First-principles data

With SevenNet-l3i5+D3(BJ) (machine-learned potential), we obtain for 2H-SiC [P6_3mc] (initialized in the wurtzite phase) an energy difference ΔE with respect to the R3m phase of 1.84 meV atom⁻¹.